Computed values

| compound | symmetry | case | method | remark | result |
|---|---|---|---|---|---|
| K₂HOBr | P2₁/m, #11 | (0 1 0) surface plane, 8.4 Å slab | HSE | - | theoretical E_g 4.82 eV |
| In₂CuSe₃Cl | Cm, #8 | (0 1 0) surface plane, 10.2 Å slab | r2SCAN+D3(BJ)-ATM | doubtful: it includes the strain energy of another functional's geometry | γ_surf 0.52 J/m^2 |
| GeSi₆C₆Sn | Cm, #8 | neutral Li interstitial, 42-atom supercell | r2SCAN+SOC | - | DOS near E_F (about ±0.4 eV) 0.102 states/eV per atom |
| NaPoSe₂ | I4₁/amd, #141 | - | GGA-PBEsol | - | enthalpy of formation -0.53 eV atom⁻¹ |
| CrZrB | P4/nmm, #129 | (0 0 1) surface plane, 13.4 Å slab | GGA-PBEsol | - | DOS near E_F (about ±0.2 eV) 0.743 states/eV per atom |
| Ru₈V | I4/mmm, #139 | - | LDA | - | DOS near E_F (about ±0.4 eV) 1.168 states/eV per atom |
| S | P32 | Be substituting for S (site 1 of 2), 1 in 27 | r2SCAN+D3(BJ) | - | a 7.589 Å; lattice parameter c 4.380 Å; average distance from the dopant site to its 2 nearest neighbors 1.908 Å; relative change in volume per atom 0.763 % |
| PbSr₄O₅ | I4, #79 | - | HSE | - | theoretical largest gap near E_F 3.747 eV; theoretical gap between the highest occupied and lowest unoccupied levels 3.747 eV |
| BeP2 | P21/c | (001) surface, 6.9 Å film | rSCAN | - | ionization potential (IP) 5.32 eV |
| Ba2MgAgAl4 | C2/m | - | HSE | - | enthalpy of formation -0.16 eV atom⁻¹ |
| ordered La₄As₂.₅P₀.₅ | I4̄, #82 | Zr substituting for La (9-fold site), 1 out of 16 | MS0 | - | DOS near E_F (about ±0.4 eV) 0.778 states/eV per atom |
| SnMg₄TeSe₄ | Cm, #8 | - | r²SCAN | - | theoretical E_g 1.81 eV |
| MnFe7 | I4/mmm | (100) surface, 5.9 Å film | MEAM (force field) | - | γ_surf 2.23 J/m^2 |
| Sc₂SbS | Pnma, #62 | (0 0 1) surface plane, 6.5 Å slab | r²SCAN | - | γ_surf 1.45 J/m^2 |
| SnCdRb₂Te₄ | I4̄2m, #121 | - | r²SCAN | - | enthalpy of formation -0.81 eV atom⁻¹ |
| Sn₅Pt₂ | R3̄m, #166 | (101̄1) surface plane, 7.8 Å slab | HSE | - | theoretical E_g 0.00 eV |
| AlRhCl₆ | - | Co substituting for Rh in a sheet, 1 out of 4 | GAM | - | ionization potential (IP) 6.97 eV |
| Nb₂Ta₂Se₃S₃ | Pm, #6 | - | LAK | doubtful: it includes the strain energy of another functional's geometry | enthalpy of formation -1.00 eV atom⁻¹ |
| CsKSiF2Br2Cl2 | F222 | - | MS2 | doubtful: it includes the strain energy of another functional's geometry | enthalpy of formation -2.01 eV atom⁻¹ |
| CuLi₄NBr₂ | Immm, #71 | - | HSE | doubtful: it includes the strain energy of another functional's geometry | enthalpy of formation -1.01 eV atom⁻¹ |
| CoYGe₂ | Cmcm, #63 | (1 0 0) surface plane, 6.1 Å slab | LDA | - | DOS near E_F (about ±0.2 eV) 0.803 states/eV per atom |
| cubic Laves phase Cr₂Nb | - | Mg substituting for Nb, 1 out of 8 | MS1 | - | DOS near E_F (about ±0.4 eV) 0.765 states/eV per atom |
| AgCsBr₂Cl | I4/mmm, #139 | Se substituting for Cl, 1 out of 6 | r²SCAN | - | a 7.644 Å; lattice parameter c 10.63 Å; mean nearest-neighbor distance d_NN of the dopant site 2.493 Å; relative change in volume per atom -1.891 % |
| PbLiCsSe₂ | C2/m, #12 | - | r²SCAN | - | atomic volume 35.0 Å^3/atom |
| Ti₂Ga₂O₇ | P2₁/c, #14 | (0 1 0) surface plane, 4.9 Å slab | WC | - | theoretical E_g^dir 2.821 eV |
| SnPb₂SeTe₂ | P3m1, #156 | (112̄0) surface plane, 8.9 Å slab | PET-MAD-S 1.6 (machine-learned potential) | - | γ_surf 0.24 J/m^2 |
| CoMo₅Nb₆ | C2/m, #12 | neutral Co-on-Nb antisite (next to 1 Co and 7 Mo), 24-atom supercell | GGA-PBEsol | - | DOS near E_F (about ±0.4 eV) 0.800 states/eV per atom; spin polarisation of the electronic states near the Fermi level 1.00 %; net spin magnetisation per cell 1.838 Bohr magnetons; maximum site-projected spin moment 1.143 Bohr magnetons |
| CoTa₂Ti₂ | I4/mmm, #139 | neutral Co-on-Ta antisite, 25-atom cell, chemical potentials of the pure elements | PET-OMat-S (machine-learned potential) | doubtful: it relaxed to a cell whose proportions differ from the given one's by over 8% | energy of formation -0.34 eV |
| Mg2Cd3Te5 | R3m | (11-20) surface, 6.9 Å film | GGA-PBEsol | - | CBM depth below vacuum 3.61 eV |
| CsCaMnCl6 | C2 | neutral Cu interstitial, 27-atom cell, from the pure elements | r²SCAN | - | energy of formation -0.85 eV |
| Ga₈PAs₆Sb | Pm, #6 | - | r2SCAN+SOC | - | theoretical largest gap near E_F 0.419 eV; theoretical gap between the highest occupied and lowest unoccupied levels 0.419 eV |
| AlAg₇ | P1̄, #2 | neutral H interstitial, 24-atom supercell | r2SCAN+D3(BJ) | - | DOS near E_F (about ±0.4 eV) 0.243 states/eV per atom |